Computed values

1. free pair of neutral boron and neon atoms, lowest electronic state found, relative to the separate atoms: scalar-relativistic r²SCAN (remark: not checked against measurements) interaction energy (2 Å apart) 0.404 eV, interaction energy (2.2 Å apart) 0.198 eV, interaction energy (2.4 Å apart) 0.089 eV, interaction energy (2.6 Å apart) 0.034 eV
2. free pair of neutral sulfur and tin atoms, lowest electronic state found, relative to the separate atoms: scalar-relativistic Hartree-Fock (remark: not checked against measurements) interaction energy (0.6 Å apart) 872.9 eV, interaction energy (0.7 Å apart) 526.1 eV, interaction energy (0.8 Å apart) 317.4 eV, interaction energy (0.9 Å apart) 198.1 eV, interaction energy (1 Å apart) 128.4 eV, interaction energy (1.1 Å apart) 85.55 eV
3. an isolated pair of neutral Be and Mn atoms, lowest electronic state found, relative to the separate atoms: scalar-relativistic MP2 (remark: not checked against measurements) interaction energy (2 Å apart) 1.479 eV, interaction energy (2.2 Å apart) 0.989 eV
4. free pair of neutral magnesium and zirconium atoms, lowest electronic state found, relative to the separate atoms: scalar-relativistic CCSD(T) (remark: not checked against measurements) interaction energy (0.25 Å apart) 5614.7 eV, interaction energy (0.3 Å apart) 3656.8 eV, interaction energy (0.35 Å apart) 2503.1 eV, interaction energy (0.4 Å apart) 1791.5 eV, interaction energy (0.45 Å apart) 1324.4 eV, interaction energy (0.5 Å apart) 988.6 eV